orthorhombic HfO2 (Pca2_1, #29), complex of a substitutional Si impurity at the Hf site and a vacant O site, charge -1, spin 1/2, on the O site with 3 Hf at a mean 2.10 Å, about C1 symmetry, nucleus: O with 3 Hf at 2.05 to 2.11 Å, 3.01 Å from the atom with the most spin by PBEsol on HSE06 geometries (remark: the electron may be partly the host's own) => isotropic ¹⁷O hyperfine coupling a -9.04 MHz, axial ¹⁷O hyperfine coupling b (A∥ = a + 2b) -1.33 MHz, quadrupole coupling eQVzz/h of ¹⁷O 1.45 MHz, net spin on the atom (in its Voronoi cell) 0.021 electrons